Calculated properties

1. OH-terminated α-cristobalite SiO2(101) with 4.9 single Si-OH groups per nm², band of the Si-O stretch of OH bonded to Si (mixed with the motion of the slab's own bonds; the lower in wavenumber of 2 such; one mode per cell) at the reacting site before the step O-HfI3* + H2O → O-HfI2(OH)* + HI (earlier: HfI4 binds at O-H and loses I as HI), slab model with a cell area of 1.6 nm²: GGA-PBEsol (remark: such values missed their lab check in r2SCAN+rVV10) harmonic vibrational frequency 911 1/cm